crystal, symmetry, case, functional, remark, specific surface energy [J m⁻²]
MoFe4(101) surface, "I4/m, No. 87", 7.9 Å film, r2SCAN, doubtful, 2.84
VW8(100) surface, "I4/mmm, No. 139", 14.1 Å film, HSE06, doubtful: it includes the strain energy of another functional's geometry, 4.55